Calculated properties

| Formula | Case | Method | Remark | Result |
|---|---|---|---|---|
| O vacancy with added 2 F near the interface of SiO2 on Si0.75Ge0.25(001) strained to Si | in the Si0.75Ge0.25, 0.3 Å away from interface 1 | DFT (r2SCAN) | one site in one model; includes a wider rearrangement of the stack; not checked against measurements | E_pass (vs. F2 molecules, E_F at Si0.75Ge0.25 midgap, exothermic if negative) -8.57 eV; passivation reaction energy (negative if exothermic) from 2 HF, releasing H2 (Fermi level at mid-gap of Si0.75Ge0.25) -2.93 eV |
| an O vacancy with added F near the interface of amorphous Al2O3 on monolayer MoS2 | 1.5 Å into the amorphous Al2O3 from interface 1 | r²SCAN+rVV10 | one site in one model; includes a wider rearrangement of the stack; a lower structure may be missing; not checked against measurements | energy of the passivation reaction with F2 molecules as the atom reservoir, Fermi level at the mid-gap of monolayer MoS2, exothermic < 0 -4.51 eV; passivation reaction energy (negative if exothermic) from HF, releasing 1/2 H2 (Fermi level at mid-gap of monolayer MoS2) -1.69 eV |
| O vacancy with added F near the interface of Al-doped HfO2/SiO2 on Si(001) | 0.5 Å into the amorphous SiO2 from interface 2, the first interface of SiO2 with HfO2 | hybrid DFT (HSE06) | one site in one model; the passivant doesn't stay bonded at the defect; not checked against measurements | passivation reaction energy referenced to molecular F2 (E_F at Si mid-gap, negative = exothermic) -4.38 eV; ΔE_pass (from HF, 1/2 H2 released, E_F at Si midgap, negative if exothermic) -1.47 eV |
| model 2 of the SiO2/Si(001) interface | Si dangling bond (backed by three Si, a model of the Pb1 centre) with added F near the interface, located in Si, interface 2 at a distance of 1.1 Å | HISS | one site in one model; the site was built around H, so may be tight; a lower structure may be missing; not checked against measurements | passivation reaction energy referenced to molecular F2 (E_F at Si mid-gap, negative = exothermic) -4.86 eV; ΔE_pass (from HF, 1/2 H2 released, E_F at Si midgap, negative if exothermic) -1.82 eV |
| C-for-O substitution with extra F near the interface of a-SiO2 capping a-InGaZnO4 (model 2) | at a depth of 3.7 Å in amorphous InGaZnO4 from interface 1 | hybrid DFT (HSE06) | one site in one model; includes a wider rearrangement of the stack; an unsure charge correction; not checked against measurements | passivation reaction energy referenced to F2 molecules, with the Fermi level at mid-gap of amorphous InGaZnO4 (negative = exothermic) -2.97 eV; passivation reaction energy with HF as source and 1/2 H2 as by-product, E_F at mid-gap of amorphous InGaZnO4 (negative if exothermic) -0.07 eV |
| Ga dangling bond (backed by three As) after F addition, near the HfO2/GaAs(110) interface | 0.9 Å deep in GaAs from interface 2, the bottom (110) face of GaAs in contact with HfO2 | hybrid DFT (HSE06) | one site in one model; the site was built around H, so may be tight; a lower structure may be missing; the passivant also bonds to other atoms; not checked against measurements | E_pass (vs. F2 molecules, E_F at GaAs midgap, exothermic if negative) -4.08 eV; ΔE_r of passivation by HF releasing 1/2 H2 (ΔE_r < 0 exothermic), E_F = midgap of GaAs -1.18 eV |
| F at a regular Si–Si bond near the interface of SiO2 on Si0.5Ge0.5(001) held at the Si lattice constant by strain | in the Si0.5Ge0.5, 1.6 Å away from interface 1 | DFT (r2SCAN) | one site in one model; its depth differs with its charge; not checked against measurements | E_pass (vs. F2 molecules, E_F at Si0.5Ge0.5 midgap, exothermic if negative) -3.14 eV; ΔE_r of passivation by HF releasing 1/2 H2 (ΔE_r < 0 exothermic), E_F = midgap of Si0.5Ge0.5 -0.32 eV |
| nitrogen-vacancy–fluorine complex near the interface of Al2O3-capped Al0.25Ga0.75N(0001) | 4.0 Å deep in Al0.25Ga0.75N, interface 1, Ga-face (0001) Al0.25Ga0.75N/Al2O3 | hybrid DFT (HSE06) | one site in one model; not checked against measurements | E_pass (vs. F2 molecules, E_F at Al0.25Ga0.75N midgap, exothermic if negative) -4.82 eV; ΔE_r of passivation by HF releasing 1/2 H2 (ΔE_r < 0 exothermic), E_F = midgap of Al0.25Ga0.75N -1.92 eV |
| an O vacancy with added 2 F near the interface of amorphous Hf0.5Zr0.5O2 on amorphous SiO2 | 1.2 Å into the amorphous Hf0.5Zr0.5O2 from interface 1 | DFT (r2SCAN) | one site in one model; a nearby site is lower; a lower state of another sort isn't counted; a lower structure may be missing; includes a wider rearrangement of the stack; not checked against measurements | passivation reaction energy referenced to F2 molecules, with the Fermi level at mid-gap of amorphous Hf0.5Zr0.5O2 (negative = exothermic) -8.85 eV; passivation energy, 2 HF in and H2 out, exothermic < 0, Fermi level at amorphous Hf0.5Zr0.5O2 mid-gap -3.22 eV |
| defect complex of an oxygen vacancy and an added fluorine atom near the a-Al2O3/a-SiO2 heterointerface | at a depth of 1.2 Å in amorphous Al2O3 from interface 2 | hybrid DFT (HSE06) | one site in one model; a lower structure may be missing; not checked against measurements | passivation reaction energy referenced to F2 molecules, with the Fermi level at mid-gap of amorphous Al2O3 (negative = exothermic) -4.39 eV; passivation reaction energy with HF as source and 1/2 H2 as by-product, E_F at mid-gap of amorphous Al2O3 (negative if exothermic) -1.48 eV |
| near-interface V_O–F defect in the o-HfO2(100)/a-SiO2 stack | 0.7 Å from interface 1, on the orthorhombic HfO2 side | hybrid DFT (HSE06) | one site in one model; a lower state of another sort isn't counted; not checked against measurements | ΔE_pass vs. F2 molecules (exothermic < 0), E_F at midgap of o-HfO2 -4.73 eV; passivation reaction energy (negative if exothermic) from HF, releasing 1/2 H2 (Fermi level at mid-gap of orthorhombic HfO2) -1.83 eV |
| defect complex of an oxygen vacancy and an added fluorine atom near the a-ZrO2/a-Al2O3 heterointerface | at a depth of 5.2 Å in amorphous Al2O3 from interface 1 | hybrid DFT (HSE06) | one site in one model; a nearby site is lower; a lower state of another sort isn't counted; a lower structure may be missing; not checked against measurements | passivation reaction energy referenced to F2 molecules, with the Fermi level at mid-gap of amorphous ZrO2 (negative = exothermic) -6.17 eV; passivation reaction energy with HF as source and 1/2 H2 as by-product, E_F at mid-gap of amorphous ZrO2 (negative if exothermic) -3.27 eV |